DFT-r2SCAN gives the orthorhombic WMgCa2N4 (110) surface (#31) (9.5 Å thick film) an electron affinity of 1.23 eV.
GAM predicts that the monoclinic NaPSe3 (010) surface (#12) (11.5 Å thick film) has an electron affinity of 3.10 eV.
DFT-r2SCAN gives the (001) surface of monoclinic Hf3N4 (trihafnium tetranitride) (#12) (16.2 Å thick film) an electron affinity of 4.01 eV.
WC gives a neutral selenium vacancy defect (Vac_Se) in a sheet of ordered InSe0.5S0.5 (32-atom simulation cell) (remark: doubtful) an electron affinity of 4.56 eV.
WC predicts that the orthorhombic CaLiSb (001) surface (#62) (16.4 Å thick film) has an electron affinity of 1.37 eV.
HSE12 gives the orthorhombic Ga3PAs2 (010) surface (#36) (10.2 Å thick film) an electron affinity of 3.51 eV.
DFT-HSE06 predicts that the tetragonal AuRbC2 (110) surface (#123) (15.8 Å thick film) has an electron affinity of 2.38 eV.
DFT-PBEsol gives the (110) surface of Ag2PbBr4 (C2/m) (12.7 Å film) an electron affinity of 4.03 eV.
DFT-r2SCAN predicts that the (010) surface of Sc4GaN5 (Immm) (6.7 Å film) has an electron affinity of 2.94 eV.
rVV10 predicts that a two-dimensional (2D) nanosheet of rhombohedral La2GeI2 (#166) (N = 2 layers) has an electron affinity of 4.56 eV.
HSEsol gives the monoclinic VRb2F2Cl4 (110) surface (#12) (5.6 Å thick film) an electron affinity of 4.53 eV.
DFT-HSE06 gives the monoclinic AgYSSe (100) surface (#4) (12.5 Å thick film) an electron affinity of 3.27 eV.
DFT-HSE06 gives the monoclinic Ge2Si2C (010) surface (#8) (3.6 Å thick film) an electron affinity of 3.98 eV.
TM gives the (11-20) surface of Al2BP2As (P3m1) (9.2 Å film) an electron affinity of 4.55 eV.
DFT-HSE06 predicts that a two-dimensional (2D) nanosheet of monoclinic Pb2CaO2Cl2 (#12) (layer count 1) has an electron affinity of 2.62 eV.
BEEF-vdW gives the (11-20) surface of InAl2B2As5 (R3m) (3.8 Å film) an electron affinity of 4.11 eV.
DFT-r2SCAN predicts that the (010) surface of KCNS (Pbcm) (6.6 Å film) has an electron affinity of 1.52 eV.
MS0 predicts that the orthorhombic ordered Cd0.2Hg0.8S0.2Se0.8 (010) surface (#44) (8.6 Å thick film) has an electron affinity of 4.68 eV.
DFT-r2SCAN predicts that the tetragonal AlBaSiF (100) surface (#129) (12.6 Å thick film) has an electron affinity of 3.16 eV.
optB88-vdW predicts that a two-dimensional (2D) nanosheet of rhombohedral AlCl3 (aluminium trichloride) (#148) (N = 2 layers) has an electron affinity of 2.61 eV.
optB88-vdW gives the (100) surface of InAlS2 (C2) (5.0 Å film) an electron affinity of 2.90 eV.
HISS gives the tetragonal NiRb2Br5 (100) surface (#107) (7.4 Å thick film) an electron affinity of 6.09 eV.
DFT-HSE06 predicts that a two-dimensional (2D) nanosheet of ordered Hf0.5Zr0.5SSe has an electron affinity of 4.85 eV.
HSE12s predicts that the monoclinic CsH2N (110) surface (#11) (9.6 Å thick film) has an electron affinity of 0.83 eV.
DFT-PBEsol gives the cubic BiAgSr (110) surface (#216) (7.5 Å thick film) an electron affinity of 3.48 eV.
vdW-DF-cx predicts that the (100) surface of Li3ClI2 (Imm2) (8.6 Å film) has an electron affinity of 2.17 eV.
DFT-HSE06 gives the rhombohedral SnPb4SSe4 (11-20) surface (#160) (8.5 Å thick film) an electron affinity of 3.24 eV.
HSE12 predicts that a two-dimensional (2D) nanosheet of monoclinic ordered Cd0.5Hg0.5Te (#14) (N = 3 layers) has an electron affinity of 4.16 eV.
DFT-r2SCAN predicts that the (110) surface of LaOH (F-43m) (9.9 Å film) has an electron affinity of 0.89 eV.
DFT-r2SCAN gives the (010) surface of monoclinic ScOF (P21/c) (7.7 Å film) an electron affinity of 0.83 eV.
HSE06@PBE gives the cubic dimagnesium germanide (111) surface (14.7 Å thick film) an electron affinity of 2.62 eV.
SCAN+rVV10 gives the tetragonal AuKTe2 (100) surface (#127) (4.0 Å thick film) an electron affinity of 3.94 eV.